| Compound | Space group | Method | Remark | Orientationally averaged effective hole mass (harmonic average) [m_e] |
|---|---|---|---|---|
| Mg2ZrGeO6 | R3 | mBJ | doubtful | 2.086 |